Computed values

(221) Ba3Sc(CO3)F7 surface [Cmcm, orthorhombic] by r²SCAN+rVV10 -> ionisation energy 6.27 eV
(010) Hg2CdS3 surface [Imm2, orthorhombic] by r²SCAN -> ionisation energy 6.04 eV
(110) alpha-PbO2-type magnesium difluoride surface by r²SCAN -> ionisation energy 9.03 eV
(0001) ilmenite-type manganese metastannate surface [R-3, rhombohedral] by r²SCAN+U -> ionisation energy 5.01 eV